Q: What does LAK on r2SCAN geometries give for a Zn atom (bonded to 4 O; 3.81 Å from the defect) at interstitial H (charge -1; as H on metal; nearest metals Ga at 1.6 Å, Ga at 2.0 Å, In at 2.6 Å, Zn at 3.5 Å and Zn at 3.5 Å) in amorphous InGaZnO4 (cooled at 270 K/ps) (remark: such values missed their lab check; a learned potential made the glass; usually not the lowest form at this charge)?
A: The quadrupole coupling C_Q of ⁶⁷Zn is -23.3 MHz.

Q: What does LAK on r2SCAN geometries give for a Zn atom (bonded to 4 O; 3.44 Å from the defect) at an O vacancy holding one H (charge -1; as H on metal; the missing O was bonded to 2 In and 2 Zn; nearest metals Zn at 1.8 Å, In at 2.0 Å, In at 2.3 Å, Zn at 2.4 Å and Zn at 3.3 Å) in a-In-Zn-O (cation ratio In:Zn = 1:3) (remark: such values missed their lab check; a learned potential made the glass; it may ionize in a larger cell; metals trap two of the electrons, and in HSE06 such forms are almost never as stable as charge +1)?
A: The quadrupole coupling C_Q of ⁶⁷Zn is -17.1 MHz.

Q: What does DFT-r2SCAN give for a Zn atom (bonded to 5 O; to 4 O without the defect; 2.68 Å from the defect) at interstitial H (charge +1; as a hydroxyl; nearest metals Zn at 2.4 Å, Ga at 2.5 Å, Zn at 2.7 Å, Zn at 2.7 Å and Zn at 2.7 Å) in amorphous In-Ga-Zn oxide (In:Ga:Zn = 1:1:4) (remark: such values missed their lab check; a learned potential made the glass; includes a lasting rearrangement of the glass)?
A: The quadrupole coupling C_Q of ⁶⁷Zn is -17.5 MHz and the field-gradient asymmetry η is 0.30.

Q: What does LAK on r2SCAN geometries give for a Zn atom (bonded to 4 O; to 5 O without the defect; 2.42 Å from the defect) at interstitial H (charge -1; as a hydroxyl; nearest metals Zn at 2.4 Å, Zn at 2.4 Å, Zn at 2.5 Å, Ga at 2.8 Å and In at 3.0 Å) in amorphous phase of In-Ga-Zn-O with 1:1:2 cation stoichiometry (remark: such values missed their lab check; a learned potential made the glass; it may ionize in a larger cell; metals trap two of the electrons, and in HSE06 such forms are almost never as stable as charge +1)?
A: The quadrupole coupling C_Q of ⁶⁷Zn is 20.5 MHz.